Computed values

At the optB88-vdW level, monoclinic HfGeO4 (hafnium germanate) [P2/c] shows an energy of formation of -2.66 eV per atom.
According to GGA-PBEsol, trigonal GaIn2P3 [P3m1] has an energy of formation of -0.24 eV per atom.
At the GGA-PBE level, trigonal AgCoCu [P3m1] (remark: not the ground state; doubtful: it includes the strain energy of another functional's geometry) shows an energy of formation of 0.30 eV per atom.
According to LDA, rhombohedral ScAlO3 (scandium aluminate) [R3c] (remark: doubtful: it includes the strain energy of another functional's geometry) has an energy of formation of -3.71 eV per atom.
At the r²SCAN level, orthorhombic Ba2O9SrTi3 [Cmmm] shows an energy of formation of -3.46 eV per atom.
According to PET-MAD-S 1.6 (machine-learned potential), monoclinic Se2SnTe2Ti [Pm] (remark: doubtful: it includes the strain energy of another functional's geometry) has an energy of formation of -0.64 eV per atom.
According to LDA, monoclinic CHf2NTi2 [Pm] (remark: doubtful: it includes the strain energy of another functional's geometry) has an energy of formation of -1.09 eV per atom.
According to LDA, Heusler TiRu2Al [Fm-3m] (remark: doubtful: it includes the strain energy of another functional's geometry) has an energy of formation of -0.73 eV per atom.
At the PET-MAD-S 1.6+D3(BJ) (machine-learned potential) level, monoclinic ordered HfSe1.5S0.5 [Cm] shows an energy of formation of -1.63 eV per atom.
At the GGA-PBE level, monoclinic AuGaGeSe2Te2 [C2] shows an energy of formation of -0.24 eV per atom.
According to LDA, a sheet of ZrTiSeS5 [Pm] (1 layer) (remark: doubtful: it includes the strain energy of another functional's geometry) has an energy of formation of -1.28 eV per atom.
At the LAK level, orthorhombic ordered Ga0.8Al0.2P0.2As0.8 [Imm2] (remark: doubtful: it includes the strain energy of another functional's geometry) shows an energy of formation of -0.52 eV per atom.
According to PET-MAD-S 1.6 (machine-learned potential), hexagonal S4Ti3 [P63/m] has an energy of formation of -1.70 eV per atom.
According to SevenNet-0 (machine-learned potential), tetragonal O6RuSnSr2 [I4/m] (remark: not the ground state) has an energy of formation of -1.98 eV per atom.
At the r²SCAN level, ferroelectric orthorhombic hafnium oxide (remark: doubtful: it includes the strain energy of another functional's geometry) shows an energy of formation of -3.78 eV per atom. When HfO2 (monoclinic, P21/c) is measured, the formation enthalpy is -1117.6 kJ/mol (298 K, combustion calorimetry).
At the WC level, Ga6PN5 [P31m] (remark: doubtful: it includes the strain energy of another functional's geometry) shows an energy of formation of -0.58 eV per atom.